Calculated properties

compound, case, theory, "nearest-neighbour Na–O distance, charge state -3 [Å]", "Na displacement from the ideal lattice site, charge state -3 [Å]"
tetragonal zirconium oxide, Na_{Zr} center, DD-RSH-CAM, 2.29, 0.00
baddeleyite-type hafnium dioxide, Na_{Hf} center, HSE06 hybrid DFT, 2.18, 0.06